Sr-Mg-Bi compound SrMgBi$_2$ (I4/mmm) by r²SCAN+rVV10 => absorption of a small sphere in water (400 to 700 nm) 8.2 μm²/μm³, absorption of a small sphere in water (700 to 1350 nm) 14 μm²/μm³
La-Rh-Ir-Al compound LaRhIrAl$_5$ (Imm2) by DFT-r2SCAN => absorption of a small sphere in water (400 to 700 nm) 20 μm²/μm³, absorption of a small sphere in water (700 to 1350 nm) 5.5 μm²/μm³
Mg-Fe-Pt compound MgFePt$_6$ (P4/mmm) by DFT-r2SCAN => absorption of a small sphere in water (400 to 700 nm) 11 μm²/μm³, absorption of a small sphere in water (700 to 1350 nm) 3.1 μm²/μm³
Nb-V-Rh compound NbVRh$_2$ (P4/mmm) by DFT-r2SCAN => absorption of a small sphere in water (400 to 700 nm) 8.8 μm²/μm³, absorption of a small sphere in water (700 to 1350 nm) 3.9 μm²/μm³
calcium iron ruthenium silicide (CaFeRuSi$_2$) (I$\bar{4}$m2) by DFT-r2SCAN => absorption of a small sphere in water (400 to 700 nm) 16 μm²/μm³, absorption of a small sphere in water (700 to 1350 nm) 5.9 μm²/μm³
AuSc$_4$TeSe$_2$ (P2/m) by DFT-r2SCAN => absorption of a small sphere in water (400 to 700 nm) 25 μm²/μm³, absorption of a small sphere in water (700 to 1350 nm) 9.3 μm²/μm³
diindium triselenide (R$\bar{3}$c) by r²SCAN+rVV10 => absorption of a small sphere in water (400 to 700 nm) 5.3 μm²/μm³, absorption of a small sphere in water (700 to 1350 nm) 1.2 μm²/μm³
Sr2PtAuIn4 (Amm2) by DFT-r2SCAN => absorption of a small sphere in water (400 to 700 nm) 16 μm²/μm³, absorption of a small sphere in water (700 to 1350 nm) 6.1 μm²/μm³